{"compound": "Fe2O3", "space_group": "No. 167", "system": "Al(Fe), 1 in every 16 substituted", "method": "hybrid DFT (HSE06)", "total magnetization of the cell [μB]": 43, "maximum local spin moment [μB]": 4.140}
{"compound": "Sr3BeN2O", "space_group": "No. 123", "system": "Ga(Be), 1 in every 4 substituted", "method": "r2SCAN+rVV10", "total magnetization of the cell [μB]": 0.926, "maximum local spin moment [μB]": 0.029}
{"compound": "Li4Sr3Ge2N6", "space_group": "C2/m", "system": "C substituting for N (5-fold site), 1 in 18", "method": "r2SCAN+D3(BJ)-ATM", "total magnetization of the cell [μB]": 1, "maximum local spin moment [μB]": 0.460}
{"compound": "NaSrAs", "space_group": "No. 216", "system": "Li(i)^×, calculated in a cell of 24 atoms", "method": "DFT-PBEsol", "remark": "doubtful", "total magnetization of the cell [μB]": 0.333, "maximum local spin moment [μB]": 0.034}
{"compound": "MnNiS4", "system": "As substituting for S (next to 1 Mn and 2 Ni) in a sheet, 1 in 24", "method": "hybrid DFT (HSE06)", "total magnetization of the cell [μB]": 17, "maximum local spin moment [μB]": 3.407}
{"compound": "SrGa4O7", "space_group": "No. 15", "system": "Hg(Ga) (site 1 of 2), 1 in every 8 substituted", "method": "PBEsol+U", "total magnetization of the cell [μB]": 1, "maximum local spin moment [μB]": 0.187}
{"compound": "Ba2MnWO6", "space_group": "I4/mmm", "system": "Mo substituting for W, 1 in 4", "method": "DFT (r2SCAN)", "remark": "not the ground state", "total magnetization of the cell [μB]": 19.95, "maximum local spin moment [μB]": 4.431}
{"compound": "Co3B2O6", "space_group": "No. 58", "system": "In(Co) (site 2 of 2), 1 in every 12 substituted", "method": "DFT-PBEsol", "remark": "not the ground state", "total magnetization of the cell [μB]": 32, "maximum local spin moment [μB]": 2.553}
{"compound": "SiC2N4", "space_group": "No. 224", "system": "Cu(Si), 1 in every 4 substituted", "method": "HLE16", "total magnetization of the cell [μB]": 3.001, "maximum local spin moment [μB]": 0.452}
{"compound": "defect chalcopyrite MnGa2S4", "system": "Pb(Ga) (site 1 of 2), 1 in every 10 substituted", "method": "DFT (r2SCAN)", "total magnetization of the cell [μB]": 24, "maximum local spin moment [μB]": 4.381}
{"compound": "KBiS2", "space_group": "No. 164", "system": "Bi(S)^×, calculated in a cell of 36 atoms", "method": "hybrid DFT (HSE06)", "remark": "doubtful", "total magnetization of the cell [μB]": 1}
{"compound": "K2CuNbS4", "space_group": "No. 70", "system": "Pb(Cu), 1 in every 4 substituted", "method": "optB86b-vdW", "total magnetization of the cell [μB]": 1.002, "maximum local spin moment [μB]": 0.333}
{"compound": "SrV3O7", "space_group": "No. 59", "system": "Nb(V) (9-fold site), 1 in every 12 substituted", "method": "EV93", "total magnetization of the cell [μB]": 12, "maximum local spin moment [μB]": 1.052}
{"compound": "scheelite-type ScVO4", "space_group": "I41/a", "system": "Re substituting for V, 1 in 8", "method": "PBEsol+SOC", "remark": "doubtful: the moment doesn't fit the electron count, so bands are partly filled on this k-mesh", "total magnetization of the cell [μB]": 1.793, "maximum local spin moment [μB]": 1.079, "highest atom-resolved orbital moment m_L in absolute value [μB]": 0.104}
{"compound": "palmierite-type Ba3Nb2O8", "space_group": "R-3m", "system": "Ge substituting for Nb, 1 in 4", "method": "DFT (r2SCAN)", "total magnetization of the cell [μB]": 1, "maximum local spin moment [μB]": 0.350}
{"compound": "AcHgO6I", "space_group": "No. 149", "system": "F(i)^×, calculated in a cell of 27 atoms", "method": "DFT-PBEsol", "total magnetization of the cell [μB]": 1, "maximum local spin moment [μB]": 0.145}
{"compound": "Sc7CoCl12", "space_group": "No. 148", "system": "Ca(Sc) (next to 5 Cl and 1 Co), 1 in every 14 substituted", "method": "DFT-PBEsol", "total magnetization of the cell [μB]": 1, "maximum local spin moment [μB]": 0.111}
{"compound": "spinel Si3N4", "system": "Rh(Si) (4-fold site), x_Rh = 16.7%", "method": "DFT-PBEsol", "remark": "doubtful", "total magnetization of the cell [μB]": 0.200, "maximum local spin moment [μB]": 0.096}
{"compound": "NaLiBe2As2", "space_group": "P-3m1", "system": "neutral Be interstitial, 54-atom cell", "method": "DFT (r2SCAN)", "remark": "doubtful: the moment doesn't fit the electron count, so bands are partly filled on this k-mesh", "total magnetization of the cell [μB]": 0.750, "maximum local spin moment [μB]": 0.170}
{"compound": "MgTlF3", "space_group": "Pm-3m", "system": "neutral Tl vacancy, 40-atom cell", "method": "HLE16", "remark": "doubtful", "total magnetization of the cell [μB]": 0.413, "maximum local spin moment [μB]": 0.073}
{"compound": "InGaSeTe", "space_group": "P63mc", "system": "Zn substituting for In, 1 in 8", "method": "rVV10", "remark": "doubtful: the moment doesn't fit the electron count, so bands are partly filled on this k-mesh", "total magnetization of the cell [μB]": 0.532, "maximum local spin moment [μB]": 0.026}
{"compound": "zircon-type ZrSiO4", "system": "Ag(Zr), 1 in every 6 substituted", "method": "BEEF-vdW", "remark": "doubtful: the moment doesn't fit the electron count, so bands are partly filled on this k-mesh", "total magnetization of the cell [μB]": 1.131, "maximum local spin moment [μB]": 0.130}
{"compound": "thortveitite-type In2Si2O7", "system": "C(O) (site 3 of 3), 1 in every 28 substituted", "method": "rev-vdW-DF2", "total magnetization of the cell [μB]": 2, "maximum local spin moment [μB]": 0.750}
{"compound": "corundum-type Ga2O3", "system": "Au(Ga), x_Au = 6.25%", "method": "DFT (LDA)", "total magnetization of the cell [μB]": 2, "maximum local spin moment [μB]": 0.850}